formula & symmetry & case & method & percentage of magnetic-ion-derived states at the poorer edge of the DMFT gap Eg, reported as 0 if Eg is zero or set by a wide band [%] \\
\hline
HgPd2Co & I4/mmm & double counting: fixed, kelvin: 600 & PBEsol+DMFT at 600 K with a fixed double counting & 0.0 \\